Computed values

r2SCAN with half a core hole gives an O atom (neighbours Ga at 1.79 Å (which has 4 O), In at 2.09 Å (5 O), In at 2.21 Å (4 O); 2.82 Å from the defect) at an O vacancy (charge 0; the missing O was bonded to 1 In, 1 Ga and 1 Zn; nearest metals In at 1.5 Å, Zn at 1.7 Å, Ga at 2.7 Å, Zn at 2.9 Å and Zn at 3.5 Å) in amorphous InGaZnO4 of low density (4.75 g/cm³) (remark: such values missed their lab check; a learned potential made the glass; includes a lasting rearrangement of the glass) a defect-induced shift of the same atom's O K-edge onset of -0.42 eV and a shift in the center of gravity of the O K-edge absorption relative to the same atom without the defect of -0.09 eV.